amorphous HfO2 with 6.7 OH groups/nm², C atom (bonded to 3 H and Si) of intact adsorbed SiMeCl3, areal coverage of 0.84 per square nanometer by r2SCAN ΔSCF on r2SCAN+rVV10 geometries (remark: not checked against measurements; one small patch, and a learned potential made the glass; at best metastable, as a reacted form is lower; a bond of the surface opens) => core-level C 1s binding-energy shift (relative to C bonded to 3 H and Si in gaseous SiMeCl3) -1.85 eV, initial-state part of the C 1s shift (relative to C bonded to 3 H and Si in gaseous SiMeCl3) -0.75 eV, final-state (screening) part of the C 1s shift (relative to C bonded to 3 H and Si in gaseous SiMeCl3) -1.10 eV
(101)-oriented α-cristobalite SiO2 with a single-silanol surface concentration of 4.9 × 10¹⁴ cm⁻², C atom (in C4H11N2Sb; bonded to 3 H and N; C-N 1.47 Å; one of 2 alike) of the adsorbed product of the step O-Sb(NMe2)2* + H → O-Sb(NMe2)(NMeCH2)* + H2 (earlier: Sb(NMe2)3 binds at O-H and loses NMe2 as HNMe2), areal coverage of 0.61 per square nanometer by PBEsol ΔSCF on r2SCAN+rVV10 geometries (remark: not checked against measurements; the product may have lower forms; less sure, as electrons probably drifted into a level that the hole pulls down) => core-level C 1s binding-energy shift (relative to C bonded to 3 H and N in gaseous Sb(NMe2)3) 0.39 eV
hydroxylated α-Al2O3(0001) (15.3 bridging OH/nm²), C atom (in C4H13N2Si; bonded to 3 H and N; one of 4 alike) of the adsorbed product of the step O-H* + SiH(NMe2)3 → O-SiH(NMe2)2* + HNMe2, areal coverage of 0.73 per square nanometer by r2SCAN ΔSCF on r2SCAN+rVV10 geometries (remark: not checked against measurements; the product may have lower forms) => core-level C 1s binding-energy shift (relative to C bonded to 3 H and N in gaseous SiH(NMe2)3) -0.89 eV, initial-state part of the C 1s shift (relative to C bonded to 3 H and N in gaseous SiH(NMe2)3) -0.08 eV
bare, distorted (100) surface of cubic TaN, C atom (bonded to H and 2 C, and to Ta of the surface; one of 2 alike) of intact adsorbed thiophene, areal coverage of 0.65 per square nanometer by r2SCAN ΔSCF on r2SCAN+rVV10 geometries (remark: not checked against measurements; the thin slab distorts; the surface is metastable, as it has a lower form; the slab is probably too thin, so it may be 0.4 eV off) => core-level C 1s binding-energy shift (relative to C bonded to H and 2 C in gaseous thiophene, after adding the adsorbate-free surface's work function) -2.35 eV, initial-state part of the C 1s shift (relative to C bonded to H and 2 C in gaseous thiophene, after adding the adsorbate-free surface's work function) 0.52 eV, final-state (screening) part of the C 1s shift (relative to C bonded to H and 2 C in gaseous thiophene, after adding the adsorbate-free surface's work function) -2.87 eV